First-principles data

With r2SCAN, we obtain for Al on Zr's site next to a vacancy of O in monoclinic ZrO2 in P21/c (in its lowest form at each charge) (remark: not checked against measurements) a donor level (+/0) above Ev of 3.44 eV, a pressure coefficient of the (+1/0) transition level relative to the valence band maximum of 8 meV/GPa and a pressure coefficient of EC − ε(+1/0) of -7 meV/GPa.